Crystal & Space group & System & Theory & Density of states within about 0.4 eV of the Fermi energy [states/eV per atom] \\
\hline
CaAu3Al7 & R-3c, No. 167 & neutral Al monovacancy (9-fold site), 44 atoms/cell & SG4 & 0.384 \\